Calculated properties

ordered Zr0.2Ti0.8N (C2/m), (100) face, 13.1 Å film; PBEsol; nearest-neighbor distance averaged over all atoms 2.024 Å; distance between the top and bottom atomic planes of the slab 11.93 Å; shortest interatomic distance 1.887 Å
Sc3GaIn2N6 (Pm); PET-OMat-S (machine-learned potential); heat of formation -0.85 eV per atom
ordered Ga0.8Al0.2P0.8As0.2 (Cm), neutral As on the P site (site 1 of 4), 30-atom cell, from the pure elements; LDA (remark: doubtful: it includes the strain energy of another functional's geometry); formation energy 0.19 eV
Janus PtSSe, sheet, 1 layer; PBE+D3(BJ) (remark: doubtful); electron affinity (EA) 4.79 eV
InGaP2 (P3m1), (11-20) surface, 6.0 Å film; PBEsol; calculated energy band gap 1.03 eV; vs experiment: bulk InGaP2 (phase not stated): band gap 1.8 eV
NbWSe4 (P-6m2), neutral Se vacancy (next to 3 Nb), 24-atom cell, from the pure elements; r2SCAN (remark: doubtful: it includes the strain energy of another functional's geometry); formation energy 2.21 eV
SrLi3 (Fm-3m); PBEsol (remark: doubtful); isotropically averaged Drude plasma energy 4.791 eV
ordered Cd0.5Zn0.5 (P-6m2); PW91; density of electronic states g(E) within roughly 0.2 eV on either side of the Fermi level 0.316 states/eV per atom; mean magnitude of the group velocity on the Fermi surface 11.97 10⁵ m/s
CsCl-type CoFe, (110) face, 4.0 Å film; LDA; net magnetic moment μ 2.27 μB per atom
V4Co3Ni5Sn4 (P-43m); PBE; net magnetic moment μ 0.02 μB per atom
CuPt-type In0.5Al0.5P, (11-20) face, 4.0 Å film; PBE; ionization potential 5.75 eV
La3TiAl2O9 (P-3m1); SevenNet-0 (machine-learned potential); modulus of rigidity (Hill average) 70.65 GPa; VRH Young's modulus 186.8 GPa; largest normal-mode wavenumber at the simulation cell's Brillouin-zone center 727.2 cm^-1; ΔH_mix relative to LaAlO3 (Pm-3m) and LaTiO3 (Pm-3m) 11.50 meV/atom; Poisson's ratio (Voigt–Reuss–Hill average) 0.322; polycrystalline longitudinal elastic wave velocity v_l 6.501 km s⁻¹
WSBr (F-43m); PET-OMat-S (machine-learned potential); heat of formation -0.62 eV per atom
YScAlN3 (P3m1), O substitutional on N (next to 3 Sc and 3 Y), 1 in 12; MACE-MPA-0+D3(BJ) (machine-learned potential); substitution energy E_sub -3.32 eV
ordered HfSe0.75S0.25Te, sheet; WC (remark: doubtful: it includes the strain energy of another functional's geometry); heat of formation -1.08 eV per atom
InAlO3 (R3c); MACE-MPA-0+D3(BJ) (machine-learned potential); V/N 10.3 Å³ per atom
MnTe2 (Pa-3), (001) surface, 9.6 Å film; PBE; calculated energy band gap 0.00 eV
alpha-Na2MgPb, (10-10) face, 4.5 Å film; HSE06+D3(BJ); calculated minimum direct energy gap 0.477 eV
Fe3NiAsP (Pmn2_1); WC; density of electronic states g(E) within roughly 0.4 eV on either side of the Fermi level 0.826 states/eV per atom; degree of spin polarisation around E_F -44.28 %; highest spin magnetic moment among all atomic sites 1.629 μB
MoSe2, neutral Se vacancy in a sheet, 36-atom cell; HSE06; calculated widest DOS gap near the Fermi level E_F 1.673 eV; calculated energy separation between the highest filled and lowest empty states 1.673 eV
wurtzite HgS, (11-20) face, 8.3 Å film; rSCAN; electron affinity (EA) 4.75 eV
SnPtS4 (C2/m); HSE06; calculated minimum direct energy gap 2.057 eV
Fe2TeO6 (P4_2/mnm), (001) face, 9.0 Å film; PET-OMat-S (machine-learned potential) (remark: not the ground state); surface energy γ 1.25 J m-2
rutile SnO2, N substitutional on O, 1 in 32; PBEsol; cell spin magnetic moment 1 μB; highest spin magnetic moment among all atomic sites 0.673 μB
B2 ScRu (Pm-3m); PBE; calculated energy band gap 0.00 eV
gamma-CuBr (F-43m), (110) surface, 11.8 Å film; PW91 (remark: doubtful: the cells may differ in a second way, such as a distortion that only some of them made, so their differences needn't come from the stated change); electron affinity (EA) 4.00 eV
cubic ZrOS, Cl substitutional on O, 1 in 8; PBE (remark: doubtful: it includes the strain energy of another functional's geometry); substitution energy E_sub 4.74 eV
AlB3N2P2 (Imm2); r2SCAN; heat of formation -0.37 eV per atom
brookite TiO2 (Pbca), (010) face, 13.9 Å film; HSE06; electron affinity (EA) 5.08 eV; vs experiment: TiO2 (phase not stated): electron affinity 3.9 eV
ZrVN2 (R-3m), (10-10) face, 5.4 Å film; r2SCAN; nearest-neighbor distance averaged over all atoms 2.016 Å; distance between the top and bottom atomic planes of the slab 4.609 Å; shortest interatomic distance 1.863 Å
Ge5Si7 (Cm), neutral Ge vacancy (site 2 of 5), 36-atom cell; PBEsol; mean radial shift ⟨Δr⟩ of the defect's first neighbours (negative if inward) -0.355 Å; largest displacement of a host atom 0.658 Å
Pb4S3O (Pm); rVV10; calculated energy band gap 0.22 eV